First-principles data

With r²SCAN, we obtain for ThNi [Pnma] a hyperbolic window width of 0.00 eV and a mean imaginary part of the interband dielectric function from 800 to 2500 nm of 62. With r²SCAN, we obtain for Ba$_{2}$Pd$_{4}$InGe$_{3}$ [P$\bar{4}$m2] a hyperbolic window width of 0.00 eV and a mean imaginary part of the interband dielectric function from 800 to 2500 nm of 39. With r²SCAN, we obtain for Zr$_{2}$S$_{3}$ [R$\bar{3}$] a hyperbolic window width of 0.00 eV and a mean imaginary part of the interband dielectric function from 800 to 2500 nm of 18. Calculations on Ba2Pt4CuZn3 [P-4m2] with r²SCAN yield a hyperbolic window width of 0.00 eV and a mean imaginary part of the interband dielectric function from 800 to 2500 nm of 38. With r²SCAN, we obtain for Ca$_{2}$PtZn$_{3}$Ga$_{4}$ [P$\bar{4}$m2] a hyperbolic window width of 0.00 eV and a mean imaginary part of the interband dielectric function from 800 to 2500 nm of 32. With r²SCAN, we obtain for ScMg6Ag [P4/mmm] a hyperbolic window width of 0.00 eV and a mean imaginary part of the interband dielectric function from 800 to 2500 nm of 54. With r²SCAN, we obtain for Mg$_{2}$Ag$_{9}$In [P4/mmm] a hyperbolic window width of 0.00 eV and a mean imaginary part of the interband dielectric function from 800 to 2500 nm of 19. Calculations on Ca$_{2}$ScRh$_{5}$Si$_{2}$ [P4/mbm] with r²SCAN yield a hyperbolic window width of 0.00 eV and a mean imaginary part of the interband dielectric function from 800 to 2500 nm of 35. With r²SCAN, we obtain for Ca$_{3}$Pd$_{4}$P$_{4}$ [Pmmm] a hyperbolic window width of 0.00 eV and a mean imaginary part of the interband dielectric function from 800 to 2500 nm of 22. Calculations on WMoSi$_{4}$ [C2/m] with r²SCAN yield a hyperbolic window width of 0.00 eV and a mean imaginary part of the interband dielectric function from 800 to 2500 nm of 3.5. With r²SCAN, we obtain for SrMgPtAg [R3m] a hyperbolic window width of 0.00 eV and a mean imaginary part of the interband dielectric function from 800 to 2500 nm of 30. Calculations on CaInGa$_{4}$ [P6/mmm] with r²SCAN yield a hyperbolic window width of 0.00 eV and a mean imaginary part of the interband dielectric function from 800 to 2500 nm of 72. Calculations on MgGa$_{6}$ [P4/nbm] with r²SCAN yield a hyperbolic window width of 0.00 eV and a mean imaginary part of the interband dielectric function from 800 to 2500 nm of 75. With r²SCAN, we obtain for SrPt4B [P6/mmm] a hyperbolic window width of 0.00 eV and a mean imaginary part of the interband dielectric function from 800 to 2500 nm of 35. With r²SCAN, we obtain for Ti$_{2}$Fe$_{3}$Al [P6$_{3}$/mmc] a hyperbolic window width of 0.00 eV and a mean imaginary part of the interband dielectric function from 800 to 2500 nm of 44. With r²SCAN, we obtain for Ta$_{3}$Mo$_{5}$ [Immm] a hyperbolic window width of 0.00 eV and a mean imaginary part of the interband dielectric function from 800 to 2500 nm of 37. With r²SCAN, we obtain for Ti$_{8}$IrPd$_{3}$ [P4/mmm] a hyperbolic window width of 0.00 eV and a mean imaginary part of the interband dielectric function from 800 to 2500 nm of 39. With r²SCAN, we obtain for Ca$_{2}$MgIr$_{4}$Sn$_{3}$ [P$\bar{4}$m2] a hyperbolic window width of 0.00 eV and a mean imaginary part of the interband dielectric function from 800 to 2500 nm of 35. Calculations on ZnNi3B [Pmma, orthorhombic] with r²SCAN yield a hyperbolic window width of 0.00 eV and a mean imaginary part of the interband dielectric function from 800 to 2500 nm of 42. Calculations on La$_{2}$Zn$_{5}$Si [Cmcm] with r²SCAN yield a hyperbolic window width of 0.00 eV and a mean imaginary part of the interband dielectric function from 800 to 2500 nm of 34. With r²SCAN, we obtain for HfBe$_{2}$ [P6/mmm] a hyperbolic window width of 0.00 eV and a mean imaginary part of the interband dielectric function from 800 to 2500 nm of 21. With r²SCAN, we obtain for Sr$_{2}$Ni$_{2}$In [C2/c] a hyperbolic window width of 0.00 eV and a mean imaginary part of the interband dielectric function from 800 to 2500 nm of 38. With r²SCAN, we obtain for BaMgPt$_{2}$Si$_{2}$ [P$\bar{3}$m1] a hyperbolic window width of 0.89 eV and a mean imaginary part of the interband dielectric function from 800 to 2500 nm of 17. With r²SCAN, we obtain for Y$_{2}$Rh$_{5}$Ga$_{4}$ [Fmmm] a hyperbolic window width of 0.00 eV and a mean imaginary part of the interband dielectric function from 800 to 2500 nm of 48. Calculations on Ba$_{2}$Cu$_{3}$ZnGe$_{4}$ [P$\bar{4}$m2] with r²SCAN yield a hyperbolic window width of 0.00 eV and a mean imaginary part of the interband dielectric function from 800 to 2500 nm of 25. Calculations on Zr$_{12}$TiZn$_{3}$ [P4/mmm] with r²SCAN yield a hyperbolic window width of 0.00 eV and a mean imaginary part of the interband dielectric function from 800 to 2500 nm of 59. Calculations on BaLaS2 [P63/mmc] with r2SCAN+rVV10 yield a hyperbolic window width of 0.00 eV and a mean imaginary part of the interband dielectric function from 800 to 2500 nm of 5.5. Calculations on MgIn2 [Cmcm] with r²SCAN yield a hyperbolic window width of 0.00 eV and a mean imaginary part of the interband dielectric function from 800 to 2500 nm of 64. With r²SCAN, we obtain for Sr2In7 [P-3m1] a hyperbolic window width of 0.00 eV and a mean imaginary part of the interband dielectric function from 800 to 2500 nm of 52. Calculations on Ba$_{2}$In$_{3}$Sn [Pmm2] with r²SCAN yield a hyperbolic window width of 0.00 eV and a mean imaginary part of the interband dielectric function from 800 to 2500 nm of 15. With r²SCAN, we obtain for Sr$_{2}$CuZn$_{4}$Ga$_{3}$ [P$\bar{4}$m2] a hyperbolic window width of 0.00 eV and a mean imaginary part of the interband dielectric function from 800 to 2500 nm of 36. With r²SCAN, we obtain for La$_{2}$Pt$_{3}$ZnGa$_{4}$ [P$\bar{4}$m2] a hyperbolic window width of 0.00 eV and a mean imaginary part of the interband dielectric function from 800 to 2500 nm of 35.